Relaxed structures from a DFT study of these cases:
- Pd in place of one Si atom in the top plane of the Si-terminated NiSi2(111) surface
- Pd in place of one Si atom 1.4 Å below the Si-terminated NiSi2(111) surface
- Pd in place of one Si atom 3.0 Å below the Si-terminated NiSi2(111) surface
- Pd in place of one Si atom 4.6 Å below the Si-terminated NiSi2(111) surface

They can include metastable forms, forms that only their symmetry keeps from distorting, and reference structures, such as a clean host or a free molecule. Many lattices were held, and may come from another functional. Learned potentials proposed many of the starting structures, and made any amorphous part.

A slab (16 Ni, 1 Pd and 31 Si atoms), relaxed in rev-vdW-DF2 with the first 16 atoms held:
48
Lattice="7.6835 0 0 -3.8417 6.6541 0 0 0 24.5" pbc="T T F"
Si 0 2.218 5.5
Si 3.842 2.218 5.5
Si -1.921 5.545 5.5
Si 1.921 5.545 5.5
Ni 1.921 1.109 6.284
Ni 5.763 1.109 6.284
Ni 0 4.436 6.284
Ni 3.842 4.436 6.284
Si 0 0 7.068
Si 3.842 0 7.068
Si -1.921 3.327 7.068
Si 1.921 3.327 7.068
Si 1.921 1.109 8.637
Si 5.763 1.109 8.637
Si 0 4.436 8.637
Si 3.842 4.436 8.637
Ni 0 0 9.426
Ni -1.912 3.332 9.416
Ni 1.912 3.332 9.416
Ni 0 6.644 9.416
Si 3.842 2.218 10.191
Si 0 2.218 10.253
Si -1.921 5.545 10.253
Si 1.921 5.545 10.253
Si 0.001 0 11.807
Si -1.905 3.335 11.793
Si 1.906 3.335 11.793
Si 0.001 6.637 11.793
Ni 3.842 2.218 12.476
Ni 0.001 2.212 12.597
Ni -1.925 5.548 12.597
Ni 1.926 5.548 12.597
Si 1.934 1.116 13.358
Si 5.751 1.116 13.358
Si 0.001 4.436 13.429
Si 3.843 4.421 13.358
Si 3.843 2.218 14.826
Si 0.002 2.174 15.075
Si -1.957 5.566 15.074
Si 1.961 5.567 15.074
Ni 2.057 1.186 15.62
Ni 5.63 1.187 15.62
Ni 3.844 4.281 15.619
Ni 0.002 4.436 15.689
Si -1.899 3.339 16.444
Si 1.902 3.339 16.444
Si 0.002 6.63 16.444
Pd -3.84 6.653 16.38

A slab (16 Ni, 1 Pd and 31 Si atoms), relaxed in rev-vdW-DF2 with the first 16 atoms held:
48
Lattice="7.6835 0 0 -3.8417 6.6541 0 0 0 24.5" pbc="T T F"
Si 0 2.218 5.5
Si 3.842 2.218 5.5
Si -1.921 5.545 5.5
Si 1.921 5.545 5.5
Ni 1.921 1.109 6.284
Ni 5.763 1.109 6.284
Ni 0 4.436 6.284
Ni 3.842 4.436 6.284
Si 0 0 7.068
Si 3.842 0 7.068
Si -1.921 3.327 7.068
Si 1.921 3.327 7.068
Si 1.921 1.109 8.637
Si 5.763 1.109 8.637
Si 0 4.436 8.637
Si 3.842 4.436 8.637
Ni 0.021 0.012 9.409
Ni 3.82 0.012 9.409
Ni -1.921 3.327 9.419
Ni 1.921 3.302 9.409
Si 1.921 5.545 10.127
Si -0.012 2.225 10.282
Si 3.854 2.225 10.282
Si -1.921 5.531 10.282
Si 0.013 0.007 11.797
Si 3.828 0.007 11.797
Si -1.921 3.326 11.844
Si 1.921 3.311 11.797
Ni 1.921 5.544 12.323
Ni -0.012 2.223 12.626
Ni 3.853 2.223 12.626
Ni -1.921 5.531 12.626
Si 1.921 1.107 13.376
Si 5.762 1.024 13.497
Si 0.072 4.476 13.498
Si 3.769 4.476 13.497
Pd 1.92 5.541 14.83
Si -0.018 2.225 15.016
Si 3.859 2.225 15.016
Si -1.921 5.522 15.016
Ni 1.921 1.106 15.651
Ni 5.762 1.227 15.878
Ni -0.107 4.371 15.88
Ni 3.947 4.372 15.879
Si 1.92 3.357 16.361
Si 0.027 6.634 16.361
Si 3.814 6.635 16.361
Si 5.761 3.322 16.668

A slab (16 Ni, 1 Pd and 31 Si atoms), relaxed in rev-vdW-DF2 with the first 16 atoms held:
48
Lattice="7.6835 0 0 -3.8417 6.6541 0 0 0 24.5" pbc="T T F"
Si 0 2.218 5.5
Si 3.842 2.218 5.5
Si -1.921 5.545 5.5
Si 1.921 5.545 5.5
Ni 1.921 1.109 6.284
Ni 5.763 1.109 6.284
Ni 0 4.436 6.284
Ni 3.842 4.436 6.284
Si 0 0 7.068
Si 3.842 0 7.068
Si -1.921 3.327 7.068
Si 1.921 3.327 7.068
Si 1.921 1.109 8.637
Si 5.763 1.109 8.637
Si 0 4.436 8.637
Si 3.842 4.436 8.637
Ni 0 0 9.353
Ni 3.842 0.001 9.426
Ni 1.922 3.326 9.426
Ni 5.761 3.326 9.426
Si 0 2.211 10.214
Si -1.927 5.548 10.214
Si 1.926 5.548 10.214
Si 3.842 2.218 10.29
Si 7.683 0 11.684
Si -1.86 3.362 11.866
Si 1.86 3.362 11.866
Si 0 6.583 11.866
Ni 0 2.075 12.494
Ni -2.045 5.616 12.494
Ni 2.044 5.616 12.494
Ni 3.842 2.218 12.598
Si 1.911 1.103 13.355
Si 5.772 1.103 13.355
Pd -0.001 4.436 13.449
Si 3.841 4.447 13.355
Si -0.001 2.301 14.892
Si -1.85 5.504 14.893
Si 1.848 5.504 14.893
Si 3.84 2.218 14.96
Ni 1.924 1.112 15.663
Ni 5.757 1.112 15.664
Ni 3.84 4.431 15.664
Ni -0.002 4.436 16.05
Si 7.682 0 16.294
Si 3.84 0.034 16.44
Si 1.948 3.31 16.439
Si 5.732 3.31 16.44

A slab (16 Ni, 1 Pd and 31 Si atoms), relaxed in rev-vdW-DF2 with the first 16 atoms held:
48
Lattice="7.6835 0 0 -3.8417 6.6541 0 0 0 24.5" pbc="T T F"
Si 0 2.218 5.5
Si 3.842 2.218 5.5
Si -1.921 5.545 5.5
Si 1.921 5.545 5.5
Ni 1.921 1.109 6.284
Ni 5.763 1.109 6.284
Ni 0 4.436 6.284
Ni 3.842 4.436 6.284
Si 0 0 7.068
Si 3.842 0 7.068
Si -1.921 3.327 7.068
Si 1.921 3.327 7.068
Si 1.921 1.109 8.637
Si 5.763 1.109 8.637
Si 0 4.436 8.637
Si 3.842 4.436 8.637
Ni 0 0 9.262
Ni -1.915 3.331 9.432
Ni 1.915 3.331 9.432
Ni 0 6.647 9.432
Si 3.842 2.218 10.226
Si 0 2.147 10.334
Si -1.982 5.58 10.334
Si 1.982 5.58 10.335
Si -1.91 3.333 11.798
Si 1.909 3.333 11.798
Si 0 6.64 11.798
Pd 3.841 6.653 11.777
Ni 3.841 2.217 12.551
Ni 0 2.387 12.7
Ni -1.774 5.46 12.7
Ni 1.773 5.46 12.701
Si 1.857 1.072 13.297
Si 5.826 1.072 13.297
Si 3.842 4.509 13.297
Si 0 4.436 13.582
Si 3.842 2.218 14.895
Si 0 2.25 15.02
Si -1.893 5.529 15.021
Si 1.893 5.529 15.021
Ni 1.927 1.113 15.66
Ni 5.756 1.113 15.66
Ni 3.842 4.429 15.66
Ni 0 4.436 15.905
Si 0 0.001 16.383
Si 3.841 0.043 16.456
Si 1.958 3.306 16.456
Si 5.726 3.306 16.456
